Calculated properties

Formula; Symmetry; Functional; Remark; Formation enthalpy [eV atom⁻¹]
silver sulfide iodide (Ag3SI); R32, No. 155; PET-OMAD-S+D3(BJ) (machine-learned potential); -; -0.13
Co-Pt-Ni compound CoPt2Ni; Cmmm, No. 65; GGA-PBE; "not the ground state; doubtful: it includes the strain energy of another functional's geometry"; -0.05